DFT results

Formula; Space group; System; Theory; Remark; Vacuum work function [eV]
Y₂HfRh₂(100) surface; P4/mbm, no. 127; 13.9 Å film; v2-sregTM; -; 3.35
Y₆BS₅(100) surface; C2/m, no. 12; 9.4 Å film; HISS; -; 3.32
Hf₆Zn₇(101̄1) surface; R3̄m, no. 166; 13.3 Å film; vdW-DF2; -; 3.39
TiTaAl₂C₄(010) surface; C2/m, no. 12; 7.7 Å film; DFT (PBEsol); -; 4.82
NbW₈; -; (100)-cut slab, about 10 Å thick; r2SCAN meta-GGA; -; 4.37
Sc₅Pt₄Sn(110) surface; P4/mmm, no. 123; 9.2 Å film; DFT-LDA; -; 3.42
LaNiRuGe₂(100) surface; I4̄m2, no. 119; 10.2 Å film; HISS; -; 3.68
Au₂AgZn(112̄0) surface; R3̄m, no. 166; 7.2 Å film; DFT (PBEsol); -; 4.65
HgSb2; -; (110) film, about 10 Å thick, with P for the outermost Sb; TM; -; 4.77
TiWCr₂N₂(110) surface; P4mm, no. 99; 6.2 Å film; DFT-LDA; -; 4.37
Ta₂Ge(100) surface; Pnma, no. 62; 10.2 Å film; HSEsol; -; 3.67
Ta₂Nb₅(110) surface; I4/mmm, no. 139; 11.6 Å film; r2SCAN meta-GGA; -; 4.66
HfTi₂Te₆; -; neutral Hf antisite on the Ti site in a sheet, 36-atom cell; DFT (PBEsol); doubtful; 4.92
Y₂Pt₂Sn(100) surface; P4/mbm, no. 127; 7.6 Å film; HSE06 hybrid DFT; -; 3.38
Ti₂Co₂Pd(100) surface; P4/mbm, no. 127; 13.5 Å film; DFT (PBEsol); -; 4.04
Au₅Cu; -; (010)-cut slab, about 8 Å thick ({11-20} on the underlying hexagonal axes); HSE06 hybrid DFT; -; 4.88
Ca6O5F; C2/m; (010) surface, 15.2 Å film; r2SCAN meta-GGA; -; 2.98
Hf₂CN(100) surface; P4/nmm, no. 129; 6.4 Å film; r2SCAN meta-GGA; -; 3.21
Fe; -; (0001) film, about 8 Å thick, with Ag for the outermost Fe; AM05; -; 4.80
Sc₄RhPd₃(110) surface; P4/mmm, no. 123; 9.1 Å film; DFT (PBEsol); -; 3.74
Pt3Ga; -; (101) film, about 9 Å thick, with Pd for the outermost Pt; r2SCAN meta-GGA; -; 4.89
Ba₄As₂O(100) surface; I4mm, no. 107; 7.6 Å film; DFT (PBEsol); -; 2.54
La₂Rh₂Zn(001) surface; C2/c, no. 15; 11.5 Å film; optB88-vdW; -; 3.18
Mn₂VS₄(001) surface; C2/m, no. 12; 5.2 Å film; DFT (PBEsol); -; 5.50
VCr₈(100) surface; I4/mmm, no. 139; 4.2 Å film; DFT (PBEsol); doubtful: the cells may be in different spin or electronic states, so their differences needn't come from the stated change; 3.87
Mg₂Y₃Au₂AgIn(110) surface; Amm2, no. 38; 7.7 Å film; DFT (PBEsol); -; 3.48
Ag2Cu4Al; R3m; (11-20) surface, 4.1 Å film; optB88-vdW; -; 4.36
WTaAs3; C2/m; (100) surface, 22.1 Å film; r2SCAN meta-GGA; -; 4.95
YPd₂Sb(101̄0) surface; P6₃/mmc, no. 194; 11.7 Å film; optB88-vdW; -; 3.46
GdHg(110) surface; Pm3̄m, no. 221; 13.1 Å film; DFT (PBEsol); -; 3.46
MgZrSb; -; (100)-cut slab, about 11 Å thick (on the ordered crystal's own axes), with In for the outermost Mg; r2SCAN meta-GGA; -; 3.98
Ag₄In₅; -; (100)-cut slab, about 10 Å thick, with Sn for the outermost In; HSE06 hybrid DFT; -; 4.11